According to B3LYP-D4/C-PCM, TS2 of H2O2-mediated oxidation of the In-P bond in the In(OH)2(H2O)-PH2 cluster (InP model) in aqueous solution (no further explicit waters, etchant at 1 mol/L, multistep oxidation; at this point: In-O forms and H transfer) has an internuclear distance of the scissile In–P bond to the leaving group of 2.636 angstrom, a modulus of the imaginary frequency ωi of 892 cm^-1, a r(In–O, forming) of 2.446 angstrom and an entering group–reaction centre–leaving group angle of 156 °.
At the B3LYP-D4/C-PCM level, the first transition state (TS1) in the aqueous reaction of H2O with In(OH)2(H2O)-PH2 (InP model cluster, In-P bond cleavage) (no further explicit waters, etchant at 1 mol/L, hydrolysis; at this point: 2 H transfers) shows an internuclear distance of the scissile In–P bond to the leaving group of 2.545 angstrom and a modulus of the imaginary frequency ωi of 1278 cm^-1.